First-principles data

Crystal  Symmetry  Theory  Result
Y₂Se₃  C2/c  r2SCAN+rVV10  effective mass of holes at 9° to the ab-plane normal 0.48 m0; hole eff. mass (9° from a) 1.4 m0; b-axis hole mass mh,b 1.4 m0
Bi₂Rb₂CsBr₉  P3̄m1  r2SCAN+rVV10  hole eff. mass (ab plane) 2.5 m0; hole mass parallel to the c-axis 0.56 m0
C16H10O5  Pc  r2SCAN+rVV10  effective mass of holes in the a direction 1.2 m0; b-axis hole mass mh,b 3.9 m0
PtBa₃S₂  Immm  r2SCAN+rVV10  b-axis hole mass mh,b 0.26 m0; effective mass of holes in the a direction 5.1 m0; hole mass parallel to the c-axis 11 m0
TiRb₃Cl₆  P1̄  r2SCAN+U+rVV10  hole effective mass at 7° from the normal to the bc plane 8.7 m0; hole mass 4° off [011̄] 9.1 m0
C₁₃H₁₅NO₄S  P2₁  r2SCAN+rVV10  b-axis hole mass mh,b 7.0 m0; effective mass of holes in the a direction 15 m0
FeSrO₂Cl  C2/m  r2SCAN+U  b-axis hole mass mh,b 17 m0; effective mass of holes in the a direction 20 m0
MnPSe₃  C2/m  r2SCAN+rVV10  hole mass 7° off [101] 0.83 m0; b-axis hole mass mh,b 1.1 m0; hole mass 14° off [101̄] 7.3 m0